DFT results

Calculations on a complex of Sc on the Zr site and a H interstitial defect in monoclinic ZrO2 (charge -1, spin 1/2, about C1 symmetry, nucleus: Zr with 7 O at 2.04 to 2.29 Å, 3.39 Å from the atom with the most spin) with r2SCAN on HSE06 geometries (remark: hardly checked against measurements for such a metal; this charge is never the stable one; much of the isotropic part may be the PAW potential's error; the isotropic part is numerically unsure by about 3 MHz; the orbital term is left out, and may be large; the isotropic part lacks core polarization; in a test radical the isotropic part was over 25% off the all-electron value) yield an isotropic ⁹¹Zr HFCC of 10.8 MHz.
With hybrid DFT (HSE06), we obtain for a complex of W on the Hf site and a Zr vacancy in HfZrO4 (space group Pc) (polar orthorhombic phase, Hf and Zr in alternate (001) planes, charge -1, spin 1/2, about C1 symmetry, nucleus: Zr with 7 O at 2.00 to 2.29 Å, 2.13 Å from the atom with the most spin) (remark: this charge is never the stable one; the isotropic part is numerically unsure by about 3 MHz; the isotropic part lacks core polarization) an isotropic ⁹¹Zr HFCC of 10.9 MHz.